[HSE06+D3(BJ)] Cs2CuInBr6 in Fm-3m, no. 225: calculated band gap = 0.39 eV
[rVV10] HfPtSe4 in P2/m, no. 10, -0.5% (100) biaxial strain (remark: doubtful: the gap is so narrow that the bands may be crossed or inverted): calculated band gap = 0.11 eV